Computed values

| crystal | symmetry | system | functional | work function [eV] |
|---|---|---|---|---|
| inverse perovskite Ca3TlN | - | (2 1 1) facet | r2SCAN+rVV10 | 2.44 |
| cubic LiNi2Sn | No. 225 | (3 1 1) facet, non-spin-polarized | r²SCAN | 4.13 |
| Zr5Hg3 | P4/mmm | (001) surface | r²SCAN | 3.71 |
| Pd13Ga5 | C2/m | (100) surface | r²SCAN | 4.68 |
| cubic HfRh3C | No. 221 | (1 1 0) facet | r2SCAN+rVV10 | 4.45 |
| hexagonal LaNi4B | No. 191 | (11-22) facet, non-spin-polarized | r²SCAN | 3.51 |
| La2Ni2In | P4/mbm | (211) surface, no spin | r²SCAN | 3.13 |
| hexagonal CsMo3Te3 | No. 176 | (21-30) facet | r2SCAN+rVV10 | 3.45 |
| Th2C | R-3m | (10-17) surface | vdW-DF3-opt2 | 3.15 |
| monoclinic Ag7Al3 | No. 12 | (1 1 -1) facet | r²SCAN | 4.40 |
| Ta2V3Os | P63/mmc | (21-30) surface | r²SCAN | 4.15 |
| K6PtSb2 | R-3m | (0001) surface | r2SCAN+rVV10 | 1.72 |
| rhombohedral Na6CuGe2 | No. 166 | (10-11) facet | r²SCAN | 2.43 |
| rhombohedral Zr5Al2C3 | No. 166 | (01-12) facet | r²SCAN | 3.36 |
| Zr2InN MAX phase | - | (10-11) facet | r²SCAN | 3.81 |
| tetragonal NiIr8 | No. 139 | (1 0 0) facet, non-spin-polarized | r²SCAN | 5.10 |